Computed values

With r2SCAN+rVV10, we obtain for Br2 Ca2 O2 Zn1 (#139) an E_form of -2.37 eV/atom. With r²SCAN, we obtain for Cu2 P1 Sn1 (#59) a total DOS at the Fermi energy calculated with SOC of 0.42 per eV per atom.